{"formula": "BaY4Ga5 intermetallic", "sg": "Cmcm, No. 63", "case": "(010)-oriented surface", "xc": "DFT (PBE)", "vacuum work function [eV]": 1.96}
{"formula": "knock-on displacement of Tl in AlSb at a strain of −1.6%", "xc": "VASP (LDA)", "displacement threshold energy [eV]": 8.73, "incident-electron energy threshold for knock-on damage [keV]": 534, "Frenkel pair energy [eV]": 3.69, "pair relaxation volume [Å³]": -15.1}
{"formula": "NdPt2Ge2 (neodymium platinum germanide)", "sg": "P4/nmm, No. 129", "xc": "DFT (r2SCAN)", "density [g/cm³]": 11.88, "density of states at the Fermi level [per eV per atom]": 0.52}
{"formula": "Rb3Cu3As2 (rubidium copper arsenide)", "sg": "I-43m, No. 217", "xc": "r²SCAN+rVV10", "magnetic moment [Bohr magnetons per atom]": 0.00}
{"formula": "NaNi2As2 (sodium nickel arsenide)", "sg": "C2/m, No. 12", "case": "(111)-oriented surface, spin polarisation off", "xc": "DFT (r2SCAN)", "E_surf [J m-2]": 0.65}
{"formula": "Rh2TiAl intermetallic", "sg": "Fm-3m, No. 225", "xc": "DFT (r2SCAN)", "density [g/cm³]": 8.31, "decomposition energy ΔEd (compound minus competing phases) [meV per atom]": 18, "cohesive energy [eV/atom]": 5.85, "density of states at the Fermi level [per eV per atom]": 0.72}
{"formula": "Li2SnTe3", "sg": "C2/m", "xc": "r²SCAN+rVV10", "magnetic moment [Bohr magnetons per atom]": 0.00}
{"formula": "Mg2OsH6 (magnesium osmium hydride)", "sg": "P-3m1, No. 164", "xc": "hybrid DFT (HSE06)", "calculated minimum direct band gap [eV]": 4.12}
{"formula": "La2Rh2Pb", "sg": "P4/mbm", "xc": "DFT (r2SCAN)", "magnetic moment [Bohr magnetons per atom]": 0.00}
{"formula": "AlIn3Sb4 under +1.6% strain", "xc": "DFT (PBEsol)", "formation energy relative to the binaries [meV per atom]": 4.7}
{"formula": "ThPo", "sg": "Pm-3m", "xc": "DFT (PBE)", "density [g/cm³]": 11.90, "cohesive energy [eV/atom]": 5.10, "density of states at the Fermi level [per eV per atom]": 0.51}
{"formula": "Hg recoil in GaP", "xc": "VASP (LDA)", "incident-electron energy threshold for knock-on damage [keV]": 599, "Frenkel pair energy [eV]": 5.02, "Ea (return) [eV]": 0.0953, "pair relaxation volume [Å³]": -3.93}
{"formula": "KAcRh4As4 (potassium actinium rhodium arsenide)", "sg": "Cmmm, No. 65", "xc": "r²SCAN+rVV10", "formation energy from the elements [eV/atom]": -0.81}
{"formula": "HfGeS4(001)", "sg": "C2/m, No. 12", "xc": "r²SCAN+rVV10", "E_surf [J m-2]": 0.13}
{"formula": "LaThAl3", "sg": "Cmcm", "xc": "DFT (r2SCAN)", "volume [A^3/atom]": 26.0}
{"formula": "CoNiGaGe", "sg": "P21", "xc": "DFT (r2SCAN)", "remark": "the magnetic order is undecided", "magnetic moment [Bohr magnetons per atom]": 0.00}
{"formula": "Tl2Cu3AlSe4 (thallium copper aluminum selenide)", "sg": "P42/mcm, No. 132", "xc": "r²SCAN+rVV10", "formation energy from the elements [eV/atom]": -0.48}
{"formula": "spinel Al2HgS4", "xc": "DFT (r2SCAN)", "density [g/cm³]": 4.63, "decomposition energy ΔEd (compound minus competing phases) [meV per atom]": 19, "cohesive energy [eV/atom]": 3.75, "observed": "density = 4.68 g/cm³ (spinel, metastable high-pressure phase, X-ray density)"}
{"formula": "ZrTiSb (zirconium titanium antimonide)", "sg": "I4/mmm, No. 139", "case": "(001)-oriented surface", "xc": "RPBE", "hydrogen adsorption energy calculated with the RPBE functional [eV]": -0.16}
{"formula": "zinc-blende SiC(111) (C face, θ_H = ⅔ ML, θ_N = ⅓ ML) under an applied strain of +2%", "xc": "VASP (PBE)", "grafting energy (ΔE_graft) [eV per site]": -0.387, "ionisation potential [eV]": 4.45, "electron affinity [eV]": 3.22}
{"formula": "potassium hexafluoropalladate(IV)", "sg": "P-3m1, No. 164", "xc": "hybrid DFT (HSE06)", "calculated minimum direct band gap [eV]": 4.39}
{"formula": "CaThIr intermetallic", "sg": "Pnma, No. 62", "case": "(001)-oriented surface", "xc": "r²SCAN+rVV10", "E_surf [J m-2]": 1.02}
{"formula": "PdPtCu intermetallic", "sg": "P-3m1, No. 164", "xc": "DFT (r2SCAN)", "volume [A^3/atom]": 14.0}
{"formula": "Tl2PdF4", "sg": "P4/mmm", "xc": "DFT (r2SCAN)", "mean surface energy of the equilibrium morphology [J m-2]": 0.11, "dominant facet family's share of the equilibrium crystal shape (ECS) area [%]": 51, "flatness of the Wulff construction": 1, "elongation of the Wulff shape": 1.14, "ECS sphericity": 0.89, "formation energy at a particle size of 5 nm [eV/atom]": -1.699}
{"formula": "fourfold-coordinated vacancy adjacent to Nb and Mg in HfO2 at Δμ(O) = −4 eV", "xc": "VASP (PBEsol, Makov-Payne)", "thermal depth of the first trapped electron [eV]": 1.52, "effective U [eV]": 0.496}
{"formula": "Ca3PdSi", "sg": "C2/m", "xc": "DFT (r2SCAN)", "formation energy from the elements [eV/atom]": -0.53}
{"formula": "Cs2BeTiO4", "sg": "F-43m", "xc": "hybrid DFT (HSE06)", "calculated minimum direct band gap [eV]": 6.34}
{"formula": "10^18.95 cm⁻³ Be-doped GaAs from growth at 875 °C and anion share 0.5", "xc": "HSE (33% exact exchange) defect energies in mass action", "log₁₀(p/cm⁻³)": 18.95, "compensating charge density (log10 of the value in cm⁻³)": 13.85, "supersaturation (μ − μ_sat) [eV]": -0.541}
{"formula": "Cs5Mo4O16H3", "sg": "R3, No. 146", "xc": "DFT (r2SCAN)", "formation energy from the elements [eV/atom]": -1.99}
{"formula": "RuRh2TeS", "sg": "P4mm, No. 99", "xc": "DFT (r2SCAN)", "volume [A^3/atom]": 17.0}
{"formula": "potassium fluorogermanate", "sg": "P63mc, No. 186", "xc": "r²SCAN+U ΔSCF, scaled to measurement", "estimated lowest Eu²⁺ 4f→5d absorption energy [eV]": 3.83}
{"formula": "Cs2LiPt3Ga4", "sg": "I4/mmm", "xc": "DFT (PBE)", "magnetic moment [Bohr magnetons per atom]": 0.00}